Computed values

| Formula | Symmetry | Functional | Remark | Directionally averaged hole effective mass (harmonic mean) [mₑ] |
|---|---|---|---|---|
| InAl2As2Sb | P3m1 | MS2 | - | 0.190 |
| beryllium cadmium zinc telluride (Be<sub>2</sub>CdZnTe<sub>4</sub>) | No. 82 | mTASK | - | 0.300 |
| InAlBP3 | P3m1 | MS2 | - | 0.308 |
| calcium zinc fluoride (Ca<sub>2</sub>ZnF<sub>6</sub>) | No. 164 | r2SCAN meta-GGA | doubtful | 2.338 |